First-principles data

Ta(CH3)(NH)Cl2* → Ta(CH3)NCl2* + H* on the N-terminated ε-TaN(10-11) surface by r²SCAN+rVV10//rev-vdW-DF2 (remark: the same calculation in rev-vdW-DF2 missed its lab check; the barrier may be far too high, as the path may not begin at the reactant's lowest pose) → ETS − EIS, with the adsorbed reactant as initial state 1.09 eV
the reaction CH3CHCH2N(CH3)CH3* → CH3N(CH3)CH2CHCH2* + H* on Al-terminated θ-CuAl2(001) by r²SCAN+rVV10//rev-vdW-DF2 (remark: the same calculation in rev-vdW-DF2 missed its lab check) → ETS − EIS, with the adsorbed reactant as initial state 1.62 eV
reaction Ru(C6H6)* → Ru(cyclo[CCHCHCHCHCH])* + H* on Ru(10-15) by optB88-vdW//rev-vdW-DF2 (remark: the same calculation in rev-vdW-DF2 missed its lab check; the barrier may be too low, as DFT didn't follow the whole path) → ETS − EIS, with the adsorbed reactant as initial state 0.99 eV
reaction Ta((CH3)3CN)(N(CH3)2)* → Ta((CH3)3CN)* + N(CH3)2* on Al-terminated Al3Ta(110) by optB88-vdW//rev-vdW-DF2 (remark: the same calculation in rev-vdW-DF2 missed its lab check; an earlier saddle may be higher) → ETS − EIS, with the adsorbed reactant as initial state 1.10 eV
dissociation of adsorbed AlI2 into adsorbed AlI and I on Cu(111) by RPBE//rev-vdW-DF2 (remark: the saddle has no imaginary mode on a rigid slab) → ETS − EIS, with the adsorbed reactant as initial state 0.00 eV
detachment of CH3C(CH2)(CH3)N from the Mo adatom of Mo(CH3C(CH2)(CH3)N)* on Mo(110), with CH3C(CH2)(CH3)N remaining on the surface by RPBE//rev-vdW-DF2 (remark: an earlier saddle may be higher) → ETS − EIS, with the adsorbed reactant as initial state 0.23 eV
AlClF2(ads) → AlF2(ads) + Cl(ads) on NiAl(110) with mixed Al/Ni termination by rev-vdW-DF2 (remark: this method missed its lab check; the saddle has no imaginary mode on a rigid slab) → ETS − EIS, with the adsorbed reactant as initial state 0.53 eV, saddle-point energy with respect to the gaseous reactant -1.37 eV
reaction Rh(CH2CHCHCH2)(Cp)* → Rh(CH2CHCHCH2)* + (Cp)* on Rh(111) by optB88-vdW//rev-vdW-DF2 (remark: the same calculation in rev-vdW-DF2 missed its lab check; the saddle has no imaginary mode on a rigid slab; the top lies below the separated reactants or products) → ETS − EIS, with the adsorbed reactant as initial state -0.02 eV, saddle-point energy with respect to the gaseous reactant -2.82 eV